Calculated properties

We ran vdW-DF2 on Magnéli phase O₂₉W₁₀ and found that its spin magnetic moment of W is 0.00 Bohr magnetons.
We ran HSEsol on Td-tungsten(IV) telluride and found that its spin magnetic moment of W is 0.00 Bohr magnetons.
When monoclinic purple tungsten oxide is calculated with DFT (LDA), the spin magnetic moment of W is 0.00 Bohr magnetons.
When WCl4 in C2/m is calculated with HSEsol, the spin magnetic moment of W is 0.00 Bohr magnetons.
When monoclinic tungsten(IV) oxide is calculated with DFT-PBEsol, the spin magnetic moment of W is 0.00 Bohr magnetons.